When interstitial Cr in MgZn3Se4 (P-43m) (an ordered alloy) is calculated with HSE06 hybrid DFT (remark: a lower state may be missing; less sure for a partly filled d or f shell; the host's gap may be too narrow; this method missed its lab check), the transition level above valence band (+2/+1) is 0.87 eV and the transition level below conduction band (+2/+1) is 1.77 eV.
We ran HSE06 hybrid DFT on the F(O)-Nb(Zr) complex in monoclinic ZrO2 (P21/c) (most stable geometry for each charge state) (remark: the pair may not be bound; its two charges lie on unlike sites or axes; not checked against measurements) and found that its transition level above valence band (+2/+1) is 3.52 eV, its pressure coefficient of the transition level's height above the valence band (+2/+1) is 7 meV/GPa and its pressure coefficient of the transition level's depth below the conduction band (+2/+1) is -11 meV/GPa.
When the point defect Ba(Zr) in ordered Hf0.5Zr0.5O2 (P-1) (chemically ordered alloy) is calculated with r²SCAN with HSE06 band edges (remark: the host's gap may be too narrow; the carriers probably lie mostly on the host's atoms), the transition level above valence band (+4/0) is 0.76 eV and the transition level below conduction band (+4/0) is 4.62 eV.
When Nb substituting for W next to C substituting for S in free-standing single-layer 2H-WS2 is calculated with HSE06 hybrid DFT (remark: such values missed their lab check), the transition level above valence band (-1/-2) is 2.49 eV, the transition level below conduction band (-1/-2) is -0.13 eV and the transition level relative to the vacuum level (-1/-2) is -3.62 eV.
We ran r²SCAN+rVV10 on r²SCAN geometries on interstitial Ni in amorphous MgAl2O4 (lowest-energy site per supercell, averaged over supercells) (remark: not checked against measurements; a learned potential made the glass; charge or spin leaves the guest in some cells; inside a band) and found that its transition level above valence band (+3/+2) is -0.51 eV.
When the F(O)-V(In) complex in cubic In2O3 (indium site having 6 oxygen neighbours, mean distance 2.19 Å, excess of spin-up over spin-down worth 1 μB at charge +1 and 0 μB at charge 0) is calculated with HSE06 hybrid DFT (remark: one charge is never the lowest (negative U)), the transition level above valence band (+1/0) is 1.88 eV and the transition level below conduction band (+1/0) is 0.73 eV.
We ran r2SCAN meta-GGA on F on O's site next to Y on Hf's site in monoclinic HfO2 (P21/c) (in its lowest form at each charge) (remark: one charge would lose its carrier to a band; not checked against measurements) and found that its transition level above valence band (0/-1) is 4.79 eV, its pressure coefficient of the transition level's height above the valence band (0/-1) is 19 meV/GPa and its pressure coefficient of the transition level's depth below the conduction band (0/-1) is -14 meV/GPa.
When the point defect Fe(Al) in rhombohedral LaAlO3 (R-3c) (M_tot = 5 μ_B at q = 0, M_tot = 4 μ_B at q = -1) is calculated with HSE06 hybrid DFT, the transition level above valence band (0/-1) is 3.68 eV and the transition level below conduction band (0/-1) is 1.79 eV.
We ran HSE06 hybrid DFT on the Fe(Ga)-Si(Ga) complex in beta-Ga2O3 (most stable geometry for each charge state) (remark: its two charges lie on unlike sites or axes; not checked against measurements) and found that its transition level above valence band (+1/0) is 3.32 eV, its pressure coefficient of the transition level's height above the valence band (+1/0) is 19 meV/GPa and its pressure coefficient of the transition level's depth below the conduction band (+1/0) is 28 meV/GPa.
When Fe on Zr's site in free-standing monolayer 1T-ZrS2 is calculated with dielectric-dependent range-separated hybrid r²SCAN (remark: the defect holds the carrier little better than the perfect sheet does; such values missed their lab check), the transition level above valence band (+2/+1) is 0.15 eV, the transition level below conduction band (+2/+1) is 2.70 eV and the transition level relative to the vacuum level (+2/+1) is -7.35 eV.
We ran HSE06 hybrid DFT on the point defect F(Te) in ordered Mg0.75Cd0.25Te (P-43m) (chemically ordered alloy) (remark: spin-orbit coupling matters here, and is left out; the host's gap may be too narrow; this method missed its lab check) and found that its transition level above valence band (+1/-1) is 1.93 eV and its transition level below conduction band (+1/-1) is 0.82 eV.
We ran PBEsol on r²SCAN geometries on an extra Ba atom in porous OSG (SiCOH) with CH3:Si = 2:3 (lowest-energy site per supercell, averaged over supercells) (remark: not checked against measurements; the glass is a bond-switching model) and found that its transition level above valence band (+2/0) is 3.35 eV.
We ran r²SCAN with HSE06 band edges on the point defect Cr(Pb) in ordered PbZr0.5Ti0.5O3 (R3m) (Wyckoff 3a site, 9-fold coordinated by O, mean neighbour distance 2.77 Å) (remark: a lower state may be missing; less sure for a partly filled d or f shell; the host's gap is unsure; this method missed its lab check) and found that its transition level above valence band (0/-1) is 3.28 eV and its transition level below conduction band (0/-1) is 0.60 eV.
When the point defect O(F) in sellaite (MgF2) is calculated with r²SCAN with HSE06 band edges (remark: a charge may not be stable; an unsure finite-size correction; the carriers may be the host's own; the host's gap may be too narrow; this method missed its lab check), the transition level above valence band (+3/+1) is 0.03 eV and the transition level below conduction band (+3/+1) is 9.44 eV.
When V_Ga point defect in a suspended GaTe monolayer is calculated with HSE06 hybrid DFT (remark: a charge is only barely stable; such values missed their lab check), the transition level above valence band (+1/0) is 0.12 eV, the transition level below conduction band (+1/0) is 2.05 eV and the transition level relative to the vacuum level (+1/0) is -5.61 eV.
We ran HSE06 hybrid DFT on the point defect Pd(i) in ordered In0.75Al0.25As (P-43m) (chemically ordered alloy) (remark: a lower state may be missing; spin-orbit coupling matters here, and is left out; less sure for a partly filled d or f shell; this method missed its lab check) and found that its transition level above valence band (+1/0) is 0.16 eV and its transition level below conduction band (+1/0) is 0.88 eV.
When the point defect Y(Al) in AlN (M_tot = 1 μ_B at q = +1, M_tot = 0 μ_B at q = 0) is calculated with HISS (remark: this method missed its lab check), the transition level above valence band (+1/0) is 0.49 eV and the transition level below conduction band (+1/0) is 6.13 eV.
When Ti on Sb's site in orthorhombic Sb2Se3 (Pnma) (on the 4c site with 5 Se neighbours at a mean 2.84 Å) is calculated with DD-RSH-CAM (remark: a lower state may be missing; less sure for a partly filled d or f shell; this method missed its lab check), the transition level above valence band (+1/0) is 0.63 eV and the transition level below conduction band (+1/0) is 0.74 eV.
We ran HSE06 hybrid DFT on the point defect Rh(Ti) in rhombohedral BaTiO3 (remark: a charge may not be stable; less sure for a partly filled d or f shell; the host's gap is unsure) and found that its transition level above valence band (+2/+1) is 0.63 eV and its transition level below conduction band (+2/+1) is 3.53 eV.
When the point defect K(Si) in hafnon (HfSiO4) is calculated with r²SCAN with HSE06 band edges (remark: a charge may not be stable; the host's gap may be too narrow; the carriers probably lie mostly on the host's atoms), the transition level above valence band (+1/0) is 2.31 eV, the transition level below conduction band (+1/0) is 4.94 eV, the transition level above valence band (0/-1) is 2.41 eV and the transition level below conduction band (0/-1) is 4.84 eV.
When the point defect Ni(Nb) in zeta-Nb2O5 is calculated with HSE06 hybrid DFT (remark: less sure for a partly filled d or f shell; the host's gap is unsure; this method missed its lab check), the transition level above valence band (+3/+1) is 1.11 eV, the transition level below conduction band (+3/+1) is 2.97 eV, the transition level above valence band (+1/-2) is 1.56 eV, the transition level below conduction band (+1/-2) is 2.52 eV, the transition level above valence band (-2/-3) is 1.61 eV and the transition level below conduction band (-2/-3) is 2.47 eV.
When Zn on Si's site next to interstitial C in diamond cubic Si (Fd-3m) (net spin 0 μB at charge 0 and 1 μB at charge -1, in a metastable form at charge -1) is calculated with HSE06 hybrid DFT (remark: it has rearranged away from the named sites; the same atoms are lower as another defect; one charge would lose its carrier to a band), the transition level above valence band (0/-1) is 1.20 eV and the transition level below conduction band (0/-1) is -0.06 eV.
We ran DD-r²SCAN on Zn on Y's site in cubic Y2O3 (Ia-3) (on the Y site with 6 O neighbours at a mean 2.28 Å, net spin 2 μB at charge +1 and 1 μB at charge 0) (remark: the same atoms are lower as another defect) and found that its transition level above valence band (+1/0) is 1.58 eV and its transition level below conduction band (+1/0) is 5.23 eV.
We ran dielectric-dependent range-separated hybrid r²SCAN on a neighbouring pair of Cl_S substitutions in the same S sublayer of a free-standing 2H-MoS2 monolayer (remark: a charge is only barely stable; such values missed their lab check) and found that its transition level above valence band (0/-1) is 2.63 eV, its transition level below conduction band (0/-1) is 0.13 eV and its transition level relative to the vacuum level (0/-1) is -4.03 eV.
When Bi on Y's site in YAG (Y3Al5O12) (Ia-3d) is calculated with r²SCAN with HSE06 band edges (remark: spin-orbit coupling matters here, and is left out; the host's gap may be too narrow), the transition level above valence band (+2/+1) is 1.15 eV, the transition level below conduction band (+2/+1) is 5.10 eV, the transition level above valence band (+1/0) is 1.59 eV and the transition level below conduction band (+1/0) is 4.66 eV.
We ran DD-r²SCAN on the La(Ca)-F(i) complex in fluorite CaF2 (most stable geometry for each charge state) (remark: not checked against measurements) and found that its transition level above valence band (+1/0) is 3.30 eV, its pressure coefficient of the transition level's height above the valence band (+1/0) is -14 meV/GPa and its pressure coefficient of the transition level's depth below the conduction band (+1/0) is 85 meV/GPa.
We ran HSE06 hybrid DFT on Sn on B's site beside O on N's site in free-standing monolayer h-BN (remark: such values missed their lab check) and found that its transition level above valence band (+1/0) is -0.39 eV, its transition level relative to the vacuum level (+1/0) is -6.96 eV, its transition level above valence band (0/-1) is 5.15 eV and its transition level relative to the vacuum level (0/-1) is -1.42 eV.
We ran HSE06 hybrid DFT on Mn on Pt's site in free-standing monolayer 1T-PtSe2 (remark: such values missed their lab check) and found that its transition level above valence band (0/-1) is 1.38 eV, its transition level below conduction band (0/-1) is 0.60 eV, its transition level relative to the vacuum level (0/-1) is -4.76 eV, its transition level above valence band (-1/-2) is 2.31 eV, its transition level below conduction band (-1/-2) is -0.33 eV and its transition level relative to the vacuum level (-1/-2) is -3.82 eV.
We ran r²SCAN with HSE06 band edges on the point defect P(i) in C40 MoSi2 (remark: an unsure finite-size correction; a lower state may be missing; a charge may not be stable; this method missed its lab check) and found that its transition level above valence band (+3/+1) is 0.01 eV and its transition level below conduction band (+3/+1) is 0.53 eV.
We ran r²SCAN+rVV10 + SOC on Sb on Hf's site in free-standing monolayer 1T-HfS2 (remark: such values missed their lab check) and found that its transition level above valence band (+1/0) is 0.38 eV, its transition level below conduction band (+1/0) is 1.18 eV, its transition level relative to the vacuum level (+1/0) is -6.26 eV, its transition level above valence band (0/-1) is 0.66 eV, its transition level below conduction band (0/-1) is 0.90 eV and its transition level relative to the vacuum level (0/-1) is -5.98 eV.
When a bromine dopant on an arsenic site in cubic ordered In0.25Al0.75As (P-43m, cubic) (alloy with an ordered atomic arrangement) is calculated with HSE06 hybrid DFT, the transition level above valence band (+2/0) is 1.50 eV and the transition level below conduction band (+2/0) is 0.66 eV.
We ran HSE06 hybrid DFT on the point defect Sn(S) in stibnite Sb2S3 (4c site, 3-fold coordinated by antimony, average site–Sb distance 2.75 Å) and found that its transition level above valence band (+4/0) is 0.87 eV, its transition level below conduction band (+4/0) is 0.96 eV, its transition level above valence band (0/-2) is 1.42 eV and its transition level below conduction band (0/-2) is 0.42 eV.